| Compound | System | Functional | Remark | Result |
|---|---|---|---|---|
| O vacancy near the amorphous SiO2/amorphous InGaZnO4 interface | distance to interface 2 = 6.3 Å, in a-InGaZnO4, nearest neighbors 2 × In, 2 × Zn | HISS | one site in one model; one charge is only metastable; the glass itself may hold the carrier; not converged with the cell's size; an unsure charge correction; a lower structure may be missing; the same calculation in HSE06 missed its lab check | +2/0 CTL referenced to the VBM of amorphous InGaZnO4 3.78 eV |
| oxygen interstitial close to the amorphous Al2O3/amorphous InGaZnO4 interface | depth of 1.5 Å in amorphous InGaZnO4 from interface 1, 1 O neighbor(s) in charge state +2, 1 Al and 1 Ga neighbor(s) in charge state -2 | HISS | one site in one model; a metastable level in HSE06; includes a wider rearrangement of the stack; not converged with the cell's size; the same calculation in HSE06 missed its lab check | +1/0 CTL referenced to the VBM of amorphous InGaZnO4 2.43 eV |